Relaxed structures from a DFT study of N on O's site near the interface of amorphous HfO2 on amorphous InGaZn4O7

They can include metastable forms and reference structures, such as a clean host or a free molecule. Learned potentials proposed many of the starting structures, and made any amorphous part.

A periodic cell (Ga11Hf40In11NO156Zn44, charge +3, net moment 2 μB), relaxed in r2SCAN:
263
Lattice="11 0 0 0 11 0 0 0 26.5684" pbc="T T T"
N 5.031 8.449 0.381
O 10.971 7.185 0.609
O 2.957 6.594 0.68
In 1.442 2.451 0.906
O 6.15 8.433 0.924
O 9.48 9.503 0.948
Zn 0.025 10.749 1.034
Zn 7.501 6.686 1.124
O 6.103 5.398 1.314
O 5.361 10.939 1.349
Zn 5.735 1.835 1.431
O 1.866 9.936 1.379
O 1.318 4.454 1.456
In 7.672 10.475 1.647
Zn 2.648 8.275 1.705
Zn 4.373 5.889 2.011
Zn 3.462 10.949 2.031
O 10.787 1.514 2.056
Zn 10.086 7.949 2.221
O 7.662 1.37 2.493
O 2.642 1.708 2.479
O 5.297 3.214 2.619
O 8.842 4.041 2.717
Zn 6.875 4.248 2.746
O 8.392 7.147 2.723
Ga 9.227 2.271 2.851
O 4.079 7.647 2.898
Zn 1.374 5.102 3.223
O 3.376 5.303 3.63
O 6.984 9.797 3.6
Zn 0.954 1.746 3.696
O 0.079 6.477 3.667
Zn 5.396 8.73 3.657
In 3.647 3.139 3.781
O 10.232 9.148 3.94
O 4.104 10.407 3.947
In 8.994 5.684 4.14
Zn 5.85 0.366 4.31
O 1.629 3.449 4.418
O 2.147 8.344 4.545
O 9.946 1.827 4.569
O 7.027 4.894 4.619
Ga 3.455 6.884 4.704
Zn 8.288 8.847 4.739
Ga 0.373 7.919 4.787
Zn 10.204 10.916 4.781
O 4.998 2.051 5.047
O 1.32 0.271 5.086
Ga 2.767 10.002 5.141
O 5.101 7.546 5.423
Zn 6.33 3.378 5.511
O 8.253 7.186 5.68
Zn 1.017 4.67 5.9
O 10.025 4.953 5.868
Zn 9.562 3.057 6.139
Zn 6.497 6.18 6.093
O 8.889 10.325 6.106
O 2.42 6.08 6.216
O 6.045 10.841 6.29
Ga 1.195 1.372 6.627
O 0.095 7.894 6.592
O 7.755 2.414 6.71
Zn 4.698 1.245 6.782
Zn 5.337 9.008 6.782
Ga 7.699 0.498 6.929
O 0.484 3.02 6.93
O 5.336 4.588 6.858
O 3.33 9.498 6.856
O 2.859 1.123 7.373
In 9.443 6.568 7.355
Zn 10.285 9.56 7.445
O 0.019 0.381 7.647
Zn 3.679 5.26 7.551
Zn 1.928 7.646 7.614
O 7.621 5.525 7.975
O 6.313 8.313 8.308
In 6.568 3.676 8.42
O 5.228 2.035 8.477
Ga 2.665 10.476 8.452
O 7.675 0.269 8.73
Zn 0.629 3.894 8.736
O 10.722 5.6 8.721
O 3.429 6.925 8.822
O 9.386 8.387 8.751
O 1.361 9.177 8.751
O 2.598 4.161 8.886
Zn 3.308 2.367 9.202
Ga 0.215 0.95 9.411
Zn 4.626 8.357 9.459
In 6.748 6.464 9.622
O 4.185 10.257 9.571
Zn 5.729 0.587 9.655
O 2.023 0.801 9.795
O 10.651 2.616 9.808
In 7.703 9.359 9.795
O 5.325 4.916 9.995
O 10.077 10.903 10.349
Zn 8.276 1.379 10.409
O 7.364 3.144 10.394
In 10.943 8.975 10.355
In 3.273 5.535 10.461
Ga 10.305 5.941 10.462
O 6.069 8.031 10.833
O 8.451 6.138 10.87
O 4.089 2.098 11.011
O 0.587 7.129 11.029
O 6.912 0.008 11.086
Zn 5.577 3.376 11.355
In 3.314 0.005 11.517
O 8.95 8.887 11.495
Zn 8.437 4.281 11.627
O 10.439 4.574 11.712
Zn 10.784 2.646 11.77
O 1.568 9.815 11.889
O 3.722 6.936 12.046
O 2.302 4.604 12.083
Zn 2.078 7.984 12.164
Zn 9.396 10.661 12.234
O 9.088 1.63 12.276
Zn 2.767 2.679 12.4
Zn 8.312 7.403 12.542
Ga 5.173 7.98 12.565
O 4.707 9.767 12.56
Zn 6.372 10.807 12.933
O 1.032 1.843 12.97
O 5.148 4.031 13.148
Zn 0.571 5.465 13.071
O 3.721 0.973 13.437
O 6.551 7.043 13.394
O 8.194 4.13 13.553
Zn 3.495 5.128 13.615
Zn 1.034 10.9 13.687
O 6.549 1.636 13.768
Ga 8.278 2.298 13.848
O 1.394 7.141 13.757
O 9.565 6.684 13.865
O 10.209 10.003 13.858
Zn 6.492 5.104 13.956
Zn 10.75 8.154 14.303
O 7.158 9.603 14.264
O 2.969 3.231 14.406
O 10.945 4.294 14.635
Zn 4.076 10.288 14.582
Hf 4.819 2.25 14.668
O 4.519 8.23 14.694
O 2.181 9.758 14.861
Hf 1.148 2.719 14.982
O 9.32 1.549 15.167
Hf 9.292 5.283 15.328
Hf 8.738 10.352 15.346
O 3.119 5.786 15.422
Hf 2.576 7.742 15.393
Hf 6.509 7.861 15.499
O 0.98 0.891 15.617
O 7.271 5.915 15.594
O 4.761 0.702 16.005
O 5.134 3.792 16.025
O 0.643 7.976 16.137
O 8.467 8.366 16.09
O 8.215 3.787 16.23
O 7.529 0.489 16.52
O 10.236 10.033 16.61
O 1.853 3.331 16.817
Hf 1.306 10.295 16.851
O 5.382 6.572 17.002
O 5.871 9.112 16.992
Hf 3.411 4.646 17.084
O 9.82 6.045 17.127
Hf 8.747 2.077 17.193
O 2.897 8.782 17.174
Hf 6.605 4.732 17.347
Hf 10.08 8.062 17.423
Hf 5.845 0.073 17.64
O 1.956 0.689 18.099
O 10.268 3.526 18.064
Hf 4.469 7.942 18.159
O 10.164 1.05 18.291
O 7.255 2.875 18.312
O 2.972 6.225 18.303
Hf 0.929 2.307 18.503
O 4.898 4.271 18.491
O 0.312 9.406 18.636
O 7.692 5.855 18.758
O 8.744 8.665 18.902
O 7.502 0.282 18.982
O 4.736 9.88 18.967
O 5.095 1.494 19.208
O 2.326 3.786 19.244
Hf 9.586 5.105 19.163
O 0.312 6.86 19.35
Hf 9.371 10.61 19.539
O 5.614 7.392 19.81
Hf 1.88 5.688 20.037
Hf 4.194 3.222 20.067
Hf 7.66 7.604 20.201
Hf 7.212 1.989 20.254
Hf 1.055 8.758 20.348
O 8.639 3.647 20.376
O 0.637 1.999 20.525
O 2.758 7.58 20.62
O 2.403 10.286 20.606
Hf 4.358 10.962 20.557
O 10.958 4.673 20.733
O 8.976 1.123 20.826
O 9.005 6.389 20.927
O 10.882 10.344 21.046
O 5.901 3.384 21.126
O 3.34 1.661 21.203
O 3.611 5.043 21.163
O 8.387 9.505 21.291
O 6.191 0.499 21.401
Hf 10.004 2.734 21.547
Hf 4.698 7.373 21.634
Hf 1.578 0.717 21.825
O 4.745 9.417 21.89
O 6.748 7.936 22.107
O 10.951 7.989 22.09
O 1.402 5.974 22.34
Hf 10.26 5.88 22.412
Hf 6.72 9.981 22.562
O 7.917 2.542 22.698
O 5.763 5.886 22.667
Hf 6.562 4.07 22.947
Hf 9.95 9.872 22.859
O 10.844 1.168 22.962
O 1.822 3.314 23.043
Hf 3.01 4.783 23.103
O 1.519 9.762 23.053
O 10.333 3.937 23.189
O 3.55 7.163 23.347
O 8.306 5.508 23.458
Hf 1.538 7.747 23.474
O 8.303 10.882 23.533
O 4.643 3.568 23.661
O 2.341 1.004 23.809
O 8.846 8.287 23.826
Hf 7.122 7.087 24.056
O 5.706 0.778 24.235
Hf 0.527 2.53 24.484
O 6.06 8.968 24.466
Hf 7.831 1.541 24.58
O 0.047 6.798 24.57
Hf 3.944 2.024 24.812
O 10.798 9.681 24.848
Zn 9.125 4.193 24.879
O 7.177 3.58 24.96
O 2.524 5.635 24.954
Hf 1.814 10.479 25.046
O 9.561 2.14 25.141
O 2.421 8.522 25.249
O 5.62 6.158 25.266
Hf 3.885 7.084 25.456
O 2.321 2.934 25.653
O 10.93 4.194 25.724
Hf 9.828 8.127 25.688
O 3.651 0.101 25.801
Hf 5.574 10.471 25.771
O 8.141 7.045 25.946
O 0.774 0.891 26.106
O 7.375 0.259 26.238
Zn 5.88 4.369 26.207
O 5.032 2.618 26.374
Hf 1.058 5.656 26.423

A periodic cell (Ga11Hf40In11NO156Zn44, charge +1, net moment 2 μB), relaxed in r2SCAN:
263
Lattice="11 0 0 0 11 0 0 0 26.5684" pbc="T T T"
N 4.428 8.618 0.213
O 10.97 7.136 0.575
O 2.927 6.472 0.695
In 1.434 2.489 0.862
O 6.707 8.943 0.898
O 9.683 9.49 0.867
Zn 0.145 10.758 1.033
Zn 7.348 7.095 1.122
O 6.179 5.54 1.316
O 5.196 0.013 1.522
Zn 5.903 1.832 1.466
O 1.262 4.457 1.489
Zn 2.758 8.279 1.542
O 1.88 9.924 1.458
In 7.959 10.495 1.608
O 10.837 1.536 2.028
Zn 4.434 5.972 1.994
Zn 3.336 0.053 2.13
Zn 10.152 7.92 2.192
O 7.776 1.432 2.345
O 2.613 1.835 2.479
Zn 5.5 9.155 2.541
O 5.364 3.289 2.575
O 8.899 4.113 2.687
Zn 6.927 4.369 2.712
Ga 9.288 2.346 2.792
O 8.414 7.253 2.786
O 4.22 7.78 2.846
Zn 1.45 5.16 3.23
O 3.434 5.411 3.615
O 7.041 9.936 3.57
Zn 0.975 1.825 3.72
O 0.109 6.507 3.651
In 3.718 3.2 3.751
O 10.264 9.175 3.901
O 4.014 10.54 3.974
In 9.041 5.71 4.131
Zn 5.8 0.247 4.375
O 1.71 3.514 4.443
O 9.968 1.87 4.524
O 2.191 8.348 4.535
Zn 8.216 8.71 4.496
O 7.092 4.879 4.63
Ga 3.581 6.998 4.661
Zn 10.156 10.934 4.733
Ga 0.403 7.956 4.766
O 5.033 2.054 5.02
O 1.287 0.287 5.085
Ga 2.755 10.019 5.15
Zn 6.372 3.357 5.481
O 8.282 7.196 5.675
O 5.063 7.388 5.677
Zn 1.054 4.692 5.921
O 10.058 4.963 5.866
Zn 9.572 3.07 6.116
Zn 6.529 6.143 6.103
O 8.891 10.364 6.092
O 2.41 6.103 6.236
O 6.018 10.842 6.364
Ga 1.192 1.354 6.633
O 0.108 7.935 6.572
O 7.777 2.414 6.721
Zn 5.371 8.98 6.736
Zn 4.689 1.298 6.766
Ga 7.7 0.496 6.929
O 0.478 3.004 6.924
O 5.349 4.503 6.869
O 3.303 9.485 6.866
In 9.47 6.579 7.334
O 2.862 1.127 7.383
Zn 10.22 9.568 7.379
Zn 3.716 5.297 7.494
Zn 1.996 7.677 7.554
O 0.076 0.328 7.686
O 7.628 5.53 7.963
O 6.352 8.342 8.335
In 6.585 3.659 8.416
O 5.237 2.021 8.494
Ga 2.676 10.469 8.455
O 7.707 0.273 8.741
Zn 0.649 3.89 8.722
O 10.701 5.579 8.728
O 9.411 8.392 8.747
O 3.486 6.911 8.831
O 1.445 9.119 8.812
O 2.613 4.158 8.874
Zn 3.324 2.368 9.203
Ga 0.239 0.937 9.431
Zn 4.643 8.364 9.444
Zn 5.753 0.553 9.625
In 6.745 6.466 9.605
O 4.202 10.258 9.581
O 2.046 0.791 9.814
O 10.676 2.609 9.809
In 7.717 9.351 9.795
O 5.345 4.904 10.013
In 10.96 8.955 10.32
Zn 8.277 1.365 10.42
O 7.373 3.131 10.4
In 3.29 5.525 10.446
O 10.107 10.889 10.376
Ga 10.294 5.927 10.464
O 6.06 8.008 10.848
O 8.441 6.131 10.872
O 4.082 2.106 11.03
O 0.561 7.117 11.062
O 6.914 10.993 11.09
Zn 5.579 3.368 11.357
O 8.949 8.874 11.496
In 3.329 10.996 11.519
Zn 8.422 4.279 11.634
O 10.424 4.563 11.722
Zn 10.774 2.638 11.769
O 1.586 9.804 11.912
O 2.291 4.603 12.069
O 3.717 6.904 12.082
Zn 2.074 7.967 12.175
Zn 9.416 10.639 12.241
O 9.085 1.612 12.286
Zn 2.749 2.677 12.391
Zn 8.307 7.395 12.545
Ga 5.173 7.959 12.566
O 4.712 9.748 12.575
Zn 6.379 10.789 12.938
O 1.022 1.832 12.966
Zn 0.567 5.459 13.069
O 5.145 4.022 13.156
O 3.711 0.95 13.45
O 6.551 7.035 13.41
O 8.182 4.116 13.558
Zn 3.487 5.132 13.604
Zn 1.048 10.877 13.686
O 6.542 1.623 13.776
O 1.393 7.128 13.775
Ga 8.271 2.284 13.856
O 9.555 6.675 13.878
O 10.212 9.984 13.871
Zn 6.482 5.094 13.972
Zn 10.751 8.136 14.324
O 7.161 9.595 14.278
O 2.954 3.219 14.39
O 10.934 4.28 14.634
Zn 4.079 10.272 14.593
Hf 4.806 2.242 14.67
O 4.519 8.218 14.716
O 2.185 9.735 14.878
Hf 1.138 2.703 14.978
O 9.313 1.535 15.175
Hf 9.283 5.271 15.34
O 3.113 5.767 15.427
Hf 2.582 7.725 15.419
Hf 8.742 10.338 15.361
Hf 6.505 7.852 15.521
O 0.98 0.868 15.6
O 7.263 5.902 15.606
O 4.764 0.693 16.013
O 5.106 3.773 16.029
O 8.466 8.356 16.11
O 8.202 3.77 16.23
O 0.645 7.959 16.157
O 7.534 0.469 16.543
O 10.242 10.015 16.62
O 1.837 3.319 16.808
Hf 1.307 10.283 16.859
O 5.376 6.567 17.018
O 5.87 9.103 17.009
Hf 3.394 4.635 17.1
O 9.819 6.036 17.127
Hf 8.734 2.073 17.213
O 2.904 8.774 17.193
Hf 6.6 4.718 17.369
Hf 10.085 8.047 17.453
Hf 5.845 0.068 17.658
O 1.943 0.698 18.082
O 10.25 3.521 18.065
Hf 4.469 7.923 18.193
O 10.149 1.039 18.3
O 7.242 2.852 18.326
O 2.97 6.219 18.312
Hf 0.91 2.307 18.511
O 4.884 4.26 18.494
O 0.317 9.397 18.646
O 7.68 5.8 18.74
O 8.744 8.658 18.925
O 7.49 0.272 19.011
O 4.738 9.871 18.977
O 5.09 1.483 19.214
O 2.31 3.788 19.231
Hf 9.557 5.105 19.178
O 0.294 6.852 19.344
Hf 9.361 10.603 19.559
O 5.635 7.416 19.849
Hf 4.184 3.22 20.078
Hf 1.853 5.674 20.065
Hf 7.202 1.976 20.301
Hf 7.658 7.696 20.313
O 8.64 3.626 20.38
Hf 1.059 8.758 20.367
O 0.623 1.988 20.521
O 2.387 10.303 20.545
O 2.759 7.569 20.612
Hf 4.345 10.96 20.557
O 10.937 4.667 20.741
O 8.974 1.107 20.855
O 8.972 6.397 20.94
O 5.892 3.397 21.117
O 10.876 10.333 21.057
O 3.326 1.659 21.187
O 3.579 5.003 21.18
O 8.354 9.506 21.302
O 6.158 0.5 21.436
Hf 10.003 2.729 21.564
Hf 4.683 7.383 21.672
Hf 1.579 0.7 21.828
O 4.679 9.439 21.924
O 10.933 7.99 22.086
O 6.694 8.004 22.193
O 1.391 5.954 22.325
Hf 10.229 5.875 22.447
O 5.757 5.886 22.648
O 7.864 2.53 22.685
Hf 6.566 10.051 22.74
Hf 9.868 9.871 22.84
O 10.841 1.131 22.955
O 1.748 3.272 22.979
Hf 6.545 4.068 22.964
O 1.681 9.718 22.995
Hf 2.965 4.707 23.12
O 10.303 3.927 23.203
O 8.284 5.495 23.449
O 3.53 7.164 23.354
Hf 1.512 7.73 23.472
O 4.626 3.5 23.642
O 8.272 10.88 23.574
O 2.362 1.001 23.785
O 8.808 8.289 23.824
Hf 7.109 7.074 24.104
O 5.737 0.598 24.243
Hf 0.545 2.463 24.48
O 10.979 6.719 24.516
Hf 7.781 1.53 24.643
O 5.979 8.875 24.571
O 10.842 9.607 24.718
Hf 4.039 1.922 24.857
Zn 9.142 4.158 24.893
O 2.472 5.595 24.925
O 7.191 3.585 24.973
Hf 1.865 10.435 24.992
O 9.56 2.091 25.109
O 5.602 6.091 25.267
O 2.277 8.428 25.273
Hf 3.88 7.042 25.448
O 2.386 2.885 25.622
O 10.97 4.095 25.747
Hf 9.84 8.091 25.658
O 3.676 0.042 25.776
O 8.187 6.977 25.926
O 0.813 0.85 26.053
Hf 5.599 10.303 26.052
O 7.331 0.401 26.327
Zn 5.938 4.379 26.285
O 5.128 2.584 26.379
Hf 1.058 5.621 26.427

A periodic cell (Ga11Hf40In11NO156Zn44, charge +3), relaxed in r2SCAN:
263
Lattice="11 0 0 0 11 0 0 0 26.5684" pbc="T T T"
O 2.966 6.611 0.59
O 0.17 7.284 0.64
N 5.017 8.402 0.61
O 6.429 8.639 0.704
In 1.443 2.48 0.875
O 9.466 9.475 0.923
Zn 2.033 8.273 0.962
Zn 10.896 10.854 0.955
Zn 7.4 6.874 1.104
O 6.057 5.505 1.317
O 1.716 10.06 1.299
O 1.412 4.488 1.413
Zn 5.798 1.826 1.451
O 5.272 10.981 1.479
In 7.618 10.377 1.678
Zn 4.33 6.132 1.936
O 4.481 8.207 1.931
O 10.748 1.577 2.015
Zn 3.365 10.885 2.032
Zn 10.089 7.971 2.229
O 7.632 1.315 2.536
O 2.601 1.717 2.477
O 5.289 3.269 2.56
O 8.795 4.039 2.714
Zn 6.837 4.358 2.705
O 8.408 7.162 2.718
Ga 9.181 2.27 2.835
Zn 1.416 5.224 3.134
O 3.393 5.614 3.585
Zn 5.306 8.797 3.566
O 6.976 9.789 3.647
Zn 0.941 1.804 3.674
In 3.644 3.196 3.686
O 0.07 6.489 3.684
O 4.073 10.397 3.944
O 10.25 9.158 3.954
In 8.982 5.686 4.114
Zn 5.844 0.403 4.242
O 1.675 3.557 4.336
O 9.973 1.846 4.545
O 6.999 4.911 4.599
O 2.2 8.303 4.551
Zn 8.283 8.849 4.747
Ga 0.392 7.933 4.791
Zn 10.209 10.93 4.778
O 4.964 2.094 5.012
Ga 3.337 6.833 4.997
O 1.32 0.284 5.078
Ga 2.76 10.006 5.15
O 5.026 7.611 5.236
Zn 6.307 3.398 5.5
O 8.195 7.185 5.692
Zn 0.966 4.64 5.845
O 9.99 4.949 5.858
Zn 6.45 6.233 5.997
Zn 9.543 3.046 6.124
O 8.903 10.329 6.11
O 6.043 10.867 6.241
O 2.362 5.979 6.352
Ga 1.196 1.36 6.632
O 0.057 7.869 6.586
Zn 4.667 1.235 6.737
O 7.745 2.409 6.695
Zn 5.341 9.046 6.732
O 3.398 9.591 6.838
Ga 7.686 0.489 6.912
O 0.476 3.016 6.903
O 5.388 4.698 6.87
In 9.42 6.559 7.338
O 2.849 1.146 7.4
Zn 10.282 9.551 7.464
O 0.022 0.374 7.654
Zn 3.718 5.218 7.657
Zn 1.585 7.327 7.962
O 7.769 5.416 8.079
O 6.247 8.196 8.212
O 5.244 2.032 8.435
In 6.612 3.644 8.413
Ga 2.657 10.417 8.438
O 7.638 0.228 8.712
Zn 0.678 3.924 8.705
O 10.96 5.771 8.669
O 9.36 8.374 8.759
O 1.317 9.136 8.752
O 2.632 4.119 8.935
O 3.35 6.868 8.886
Zn 3.313 2.309 9.194
Ga 0.227 0.967 9.407
Zn 4.603 8.297 9.411
Zn 5.718 0.563 9.62
In 6.789 6.439 9.599
O 4.186 10.21 9.561
O 2.025 0.737 9.797
O 10.714 2.656 9.783
In 7.698 9.344 9.809
O 5.359 4.899 9.989
Zn 8.264 1.348 10.432
O 7.387 3.123 10.402
Ga 10.363 5.974 10.431
In 10.947 9.031 10.413
O 10.057 10.953 10.35
In 3.322 5.483 10.529
O 8.514 6.155 10.848
O 6.106 8.034 10.774
O 4.106 2.07 10.999
O 0.602 7.173 11.039
O 6.896 0.004 11.081
Zn 5.604 3.338 11.362
O 8.967 8.918 11.511
In 3.339 10.975 11.512
Zn 8.478 4.291 11.603
O 10.485 4.592 11.668
Zn 10.806 2.657 11.756
O 1.576 9.81 11.904
O 3.756 6.966 12.008
O 2.326 4.585 12.133
Zn 2.105 7.976 12.179
O 9.107 1.645 12.282
Zn 9.413 10.688 12.269
Zn 2.785 2.64 12.414
Zn 8.365 7.403 12.544
Ga 5.218 7.974 12.534
O 4.738 9.75 12.562
Zn 6.391 10.809 12.946
O 1.034 1.834 12.964
O 5.156 4.019 13.147
Zn 0.565 5.466 13.093
O 3.741 0.952 13.426
O 6.59 7.046 13.364
O 8.212 4.139 13.526
Zn 3.497 5.063 13.684
Zn 1.061 10.886 13.703
O 6.572 1.638 13.777
O 1.424 7.129 13.77
Ga 8.298 2.313 13.859
Zn 6.51 5.107 13.927
O 9.604 6.678 13.867
O 10.23 9.992 13.871
Zn 10.786 8.148 14.332
O 7.177 9.604 14.276
O 2.966 3.183 14.428
O 10.936 4.279 14.632
Zn 4.097 10.264 14.586
Hf 4.832 2.228 14.684
O 4.544 8.205 14.704
O 2.207 9.73 14.868
Hf 1.133 2.693 14.99
O 9.347 1.549 15.168
Hf 9.297 5.288 15.345
Hf 2.605 7.722 15.416
Hf 8.76 10.34 15.365
O 3.116 5.758 15.452
Hf 6.518 7.856 15.512
O 1.004 0.856 15.608
O 7.272 5.908 15.578
O 4.784 0.672 16
O 5.109 3.762 16.032
O 8.49 8.356 16.102
O 8.216 3.778 16.213
O 0.667 7.963 16.163
O 7.56 0.475 16.541
O 10.264 10.02 16.626
O 1.821 3.311 16.823
Hf 1.333 10.276 16.871
O 5.399 6.567 17.016
O 5.897 9.098 17.011
Hf 3.394 4.607 17.112
O 9.839 6.044 17.138
Hf 8.76 2.083 17.195
O 2.927 8.768 17.185
Hf 6.604 4.721 17.353
Hf 10.097 8.058 17.449
Hf 5.865 0.059 17.654
O 1.952 0.693 18.105
O 10.255 3.52 18.074
Hf 4.489 7.923 18.191
O 10.155 1.042 18.311
O 7.255 2.837 18.306
O 2.983 6.208 18.31
Hf 0.915 2.301 18.529
O 4.896 4.253 18.498
O 7.689 5.776 18.729
O 0.333 9.4 18.664
O 8.765 8.657 18.937
O 7.492 0.242 19.017
O 4.72 9.883 18.953
O 5.099 1.488 19.213
O 2.324 3.783 19.239
Hf 9.553 5.099 19.176
O 0.321 6.867 19.394
Hf 9.375 10.605 19.564
O 5.677 7.454 19.847
Hf 1.893 5.684 20.049
Hf 4.196 3.217 20.083
Hf 7.204 1.974 20.263
Hf 7.682 7.722 20.335
O 8.633 3.623 20.39
Hf 1.052 8.736 20.385
O 0.618 1.985 20.548
Hf 4.333 10.962 20.538
O 2.79 7.579 20.583
O 2.382 10.284 20.593
O 10.943 4.666 20.756
O 8.964 1.103 20.857
O 8.989 6.402 20.933
O 5.904 3.376 21.124
O 10.874 10.319 21.086
O 3.318 1.655 21.194
O 3.606 5.028 21.176
O 8.37 9.505 21.331
O 6.164 0.5 21.419
Hf 9.982 2.715 21.577
Hf 4.693 7.391 21.654
Hf 1.572 0.693 21.838
O 4.696 9.452 21.894
O 6.703 8.019 22.238
O 10.932 7.981 22.167
O 1.423 5.989 22.341
Hf 10.276 5.86 22.396
O 5.765 5.88 22.623
O 7.886 2.518 22.722
Hf 6.543 10.083 22.719
Hf 9.877 9.882 22.878
O 10.838 1.139 22.981
O 1.801 3.329 23.034
Hf 6.565 4.058 22.957
Hf 3.029 4.756 23.128
O 1.615 9.727 23.079
O 10.316 3.927 23.212
O 3.571 7.284 23.35
O 8.299 5.502 23.427
Hf 1.548 7.726 23.538
O 4.652 3.493 23.643
O 8.259 10.884 23.582
O 2.35 1.011 23.809
O 8.773 8.328 23.92
Hf 7.12 7.037 24.084
O 5.702 0.53 24.233
Hf 0.535 2.516 24.478
O 0.03 6.753 24.626
O 5.712 8.726 24.643
Hf 7.784 1.526 24.667
Hf 3.992 1.948 24.829
O 10.801 9.65 24.833
Zn 9.127 4.184 24.9
O 2.564 5.738 24.881
O 7.19 3.583 24.978
Hf 1.801 10.492 25.048
O 9.538 2.12 25.137
O 5.618 6.018 25.216
Hf 4.094 7.24 25.434
O 2.35 8.511 25.366
O 2.393 2.938 25.634
O 10.971 4.144 25.745
Hf 9.813 8.102 25.705
O 3.631 0.069 25.845
O 8.237 6.869 25.937
O 0.744 0.951 26.044
Hf 5.524 10.318 26.009
O 7.315 0.285 26.318
O 5.135 2.544 26.342
Zn 5.889 4.349 26.264
Hf 1.133 5.643 26.325
